Calculations on orthorhombic Al3 Ga1 Rh4 Y2 in Amm2, No. 38 with r²SCAN yield a formation energy of -0.93 eV/atom.
With r²SCAN, we obtain for orthorhombic Cl4 Li2 Mg1 in Cmmm, No. 65 a formation energy of -2.12 eV/atom.
With GGA-PBEsol, we obtain for orthorhombic Al1 Cu1 Ga1 Ti1 in Pmmm, No. 47 a formation energy of -0.42 eV/atom.
Calculations on rhombohedral Al1 P1 Si1 in R3m, No. 160 with TM (remark: doubtful: it includes the strain energy of another functional's geometry) yield a formation energy of -0.30 eV/atom.
Calculations on tetragonal Ca1 In2 La4 N2 Sr1 in I4/mmm, No. 139 with r²SCAN yield a formation energy of -0.97 eV/atom.
With PET-OMat-S (machine-learned potential), we obtain for orthorhombic Pt5 V1 in Cmmm, No. 65 a formation energy of -0.36 eV/atom.
Calculations on rhombohedral Ge3 Sn2 in R3m, No. 160 with PET-OMat-S (machine-learned potential) yield a formation energy of 0.04 eV/atom.
With r2SCAN+rVV10, we obtain for orthorhombic C2 Fe3 Ni3 Zn2 in Fmmm, No. 69 a formation energy of 0.03 eV/atom.
Calculations on trigonal Ba1 Ge1 H1 In1 in P3m1, No. 156 with HSE06 yield a formation energy of -0.51 eV/atom.
Calculations on hexagonal Ga3 Rh2 Ru1 Sc3 in P-62m, No. 189 with GGA-PBEsol yield a formation energy of -0.78 eV/atom.
With r2SCAN+D3(BJ)-ATM, we obtain for tetragonal Ga2 Mg1 Sc1 in P4/mmm, No. 123 a formation energy of -0.52 eV/atom.
Calculations on cubic Al1 Ir1 Ru1 Ti1 in F-43m, No. 216 with RPA@r2SCAN yield a formation energy of -1.02 eV/atom.
Calculations on monoclinic Al1 Bi1 S2 in C2/c, No. 15 with r²SCAN yield a formation energy of -0.89 eV/atom.
Calculations on monoclinic Ge1 O8 Si3 in P2, No. 3 with RPA@r2SCAN yield a formation energy of -2.61 eV/atom.
With PET-MAD-S 1.6 (machine-learned potential), we obtain for BaScF5 in P4/mmm a formation energy of -4.22 eV/atom.
Calculations on monoclinic Al1 Ga3 N1 Sb3 in Pm, No. 6 with HSE06 yield a formation energy of -0.08 eV/atom.
Calculations on tetragonal Al1 O2 Rb1 in I-42d, No. 122 with GGA-PBEsol yield a formation energy of -2.58 eV/atom.
With GGA-PBEsol, we obtain for tetragonal B3 N4 Sb1 in P-4m2, No. 115 a formation energy of -0.47 eV/atom.
Calculations on tetragonal Pb5 Si2 Sn1 in I-4, No. 82 with vdW-DF-cx yield a formation energy of 0.39 eV/atom.
Calculations on cubic Au1 Cu1 Mg1 Ti1 in F-43m, No. 216 with rVV10 yield a formation energy of -0.30 eV/atom.
Calculations on rhombohedral Cd2 S3 Te2 Zn3 in R3m, No. 160 with PET-MAD-S 1.6 (machine-learned potential) yield a formation energy of -0.71 eV/atom.
Calculations on orthorhombic Mo1 N4 Ti1 Zr2 in Pmm2, No. 25 with r²SCAN yield a formation energy of -1.49 eV/atom.
Calculations on tetragonal In2 Pt3 W1 in P4/mmm, No. 123 with GGA-PBEsol yield a formation energy of -0.27 eV/atom.
With optB88-vdW, we obtain for NbRu2In in Fm-3m (remark: doubtful: it includes the strain energy of another functional's geometry) a formation energy of -0.21 eV/atom.
With BEEF-vdW, we obtain for MgZr4Ag in P4/mmm a formation energy of -0.04 eV/atom.
With BEEF-vdW, we obtain for monoclinic Nb1 S4 W1 in C2/m, No. 12 a formation energy of -0.80 eV/atom.
Calculations on rhombohedral La1 S2 Y1 in R3m, No. 160 with vdW-DF3-opt1 yield a formation energy of -2.25 eV/atom.
Calculations on Cs2AgCl7 in I4/mmm with PET-MAD-S 1.6+D3(BJ) (machine-learned potential) yield a formation energy of -1.23 eV/atom.
Calculations on orthorhombic Ca1 Mg1 N2 Rh2 in Fmmm, No. 69 with SevenNet-l3i5 (machine-learned potential) yield a formation energy of -0.39 eV/atom.
Calculations on cubic Sn1 V6 W1 in Pm-3, No. 200 with r2SCAN+SOC yield a formation energy of -0.05 eV/atom.
Calculations on tetragonal B1 Mg1 N3 Sr2 in P4/mmm, No. 123 with vdW-DF3-opt2 yield a formation energy of -0.94 eV/atom.
With LDA, we obtain for BeHg4Se5 in I-4 (remark: doubtful: it includes the strain energy of another functional's geometry) a formation energy of -0.31 eV/atom.